Computed values

crystal	symmetry	case	theory	remark	result
Cd2TeCl2	P-3m1	-	rev-vdW-DF2	-	mean density of states in a window of roughly ±0.2 eV centred on EF 0.086 states/eV per atom; Voigt–Reuss–Hill shear modulus 13.69 GPa; Young's modulus (Voigt–Reuss–Hill average) 35.44 GPa; elastic modulus C11 60.86 GPa; elastic modulus C12 26.59 GPa; elastic modulus C13 17.99 GPa
Co2Ta	No. 227	+1.5% biaxial strain in the (001) plane	PBEsol+SOC	-	mean density of states in a window of roughly ±0.2 eV centred on EF 1.425 states/eV per atom; maximum local spin moment 0.313 μB; largest magnitude of the atomic orbital moment μL 0.026 μB
Cu2GeSTe3Zn	No. 8	+2.4% biaxial strain in the (001) plane	DFT-r2SCAN	-	mean density of states in a window of roughly ±0.2 eV centred on EF 0.041 states/eV per atom; strain energy Es 6.203 meV atom⁻¹; average in-plane stress (tensile positive) 1.652 GPa
C3PZr4	No. 166	-	r2SCAN+SOC	-	mean density of states in a window of roughly ±0.2 eV centred on EF 0.151 states/eV per atom
Al3CoCu2LiScTa	No. 6	+1.6% biaxial strain in the (001) plane	r2SCAN+SOC	-	mean density of states in a window of roughly ±0.2 eV centred on EF 0.658 states/eV per atom
A15 AuV3	-	-1% uniaxial strain along [110]	BLYP	-	mean density of states in a window of roughly ±0.2 eV centred on EF 1.776 states/eV per atom
V5Ir	Cmmm	-	rSCAN	-	mean density of states in a window of roughly ±0.2 eV centred on EF 0.743 states/eV per atom
SrNiZnSi	R3m	-	DFT-r2SCAN	-	mean density of states in a window of roughly ±0.2 eV centred on EF 0.533 states/eV per atom; mean magnitude of the group velocity on the Fermi surface 4.893 10⁵ m/s
AlCrCu	No. 107	-	DFT-r2SCAN	not the ground state; doubtful	mean density of states in a window of roughly ±0.2 eV centred on EF 0.579 states/eV per atom; mean magnitude of the group velocity on the Fermi surface 3.019 10⁵ m/s; elastic modulus C11 351.6 GPa; elastic modulus C12 35.44 GPa; elastic modulus C13 132.7 GPa; elastic modulus C33 241.4 GPa
Cu5PtTaTi	No. 25	-	revTPSS	-	mean density of states in a window of roughly ±0.2 eV centred on EF 0.700 states/eV per atom
Ge2Pd3PtSi2	No. 99	-	MGGAC	-	mean density of states in a window of roughly ±0.2 eV centred on EF 0.260 states/eV per atom
BCu2Pd6	No. 225	+3% biaxial strain in the (001) plane	r2SCAN+rVV10	-	mean density of states in a window of roughly ±0.2 eV centred on EF 0.466 states/eV per atom
C2PbSi7	No. 44	-	optB88-vdW	-	mean density of states in a window of roughly ±0.2 eV centred on EF 0.207 states/eV per atom
Y3ZrIr2Rh2	P4mm	-	DFT-r2SCAN	-	mean density of states in a window of roughly ±0.2 eV centred on EF 0.462 states/eV per atom
gold monoselenide	No. 87	-	DFT (LDA)	-	mean density of states in a window of roughly ±0.2 eV centred on EF 0.255 states/eV per atom
scandium monotelluride	No. 194	+1.5% biaxial strain in the (10-10) plane	optB88-vdW	-	mean density of states in a window of roughly ±0.2 eV centred on EF 0.648 states/eV per atom; strain energy Es 3.878 meV atom⁻¹; average in-plane stress (tensile positive) 1.517 GPa
AsGa2N	No. 160	-	DFT-r2SCAN	-	mean density of states in a window of roughly ±0.2 eV centred on EF 0.110 states/eV per atom
AlTa2V3	No. 123	-	DFT-HSE06	-	mean density of states in a window of roughly ±0.2 eV centred on EF 0.740 states/eV per atom
In2Ta3V3	No. 107	-	AM05	-	mean density of states in a window of roughly ±0.2 eV centred on EF 0.700 states/eV per atom
AlGaMg6Pd2	No. 25	+1% uniaxial strain along [010], other dimensions held	DFT (LDA)	-	mean density of states in a window of roughly ±0.2 eV centred on EF 0.364 states/eV per atom
CrMnV4	No. 123	-1.2% biaxial strain in the (100) plane	TASK	-	mean density of states in a window of roughly ±0.2 eV centred on EF 0.770 states/eV per atom
SrAuBi	P4/nmm	-	r2SCAN+SOC	-	mean density of states in a window of roughly ±0.2 eV centred on EF 0.170 states/eV per atom
AlCaIrSn	No. 36	at 2 GPa	DFT-HSE06	-	mean density of states in a window of roughly ±0.2 eV centred on EF 0.383 states/eV per atom
BaCuPb2	No. 63	on the lattice of BaCuSn2	DFT (LDA)	-	mean density of states in a window of roughly ±0.2 eV centred on EF 0.447 states/eV per atom